Calculated properties

β-silicon carbide, gold incorporated on the silicon sublattice (Au$_{Si}$), defect conc. 1E20/cm³, zero charge, 3 unpaired e⁻ / PBEsol (partly with r2SCAN force constants) + T-matrix and Boltzmann transport (remark: the same calculation in r2SCAN missed its lab check; leaves out scattering by the defect's spin or reorientation; from a small supercell, whose images affect the defect strongly) / phononic thermal conductivity k$_{ph}$ at 200 K 191 W m-1 K-1 / phononic thermal conductivity k$_{ph}$ at 400 K 137 W m-1 K-1 / phononic thermal conductivity k$_{ph}$ at 600 K 104 W m-1 K-1